[r2SCAN] diffusion of the interstitial O along the Σ5 (310)[001] symmetric tilt grain boundary in θ-CuAl2 (remark: not checked against measurements): segregation energy of the defect from the CuAl2 lattice interior (negative = trapped at the boundary) = -0.18 eV
[rev-vdW-DF2] diffusion of the Cu vacancy along the coincidence interface of Al-terminated θ-CuAl2(001) with two sheets of graphene, matched at 3:20 surface cells, rotated by 15°, graphene strained by 3.5% and -0.4% (remark: the same calculation in r2SCAN missed its lab check; an idealized interface): segregation energy of the defect from the CuAl2 lattice interior (negative = trapped at the boundary) = 0.13 eV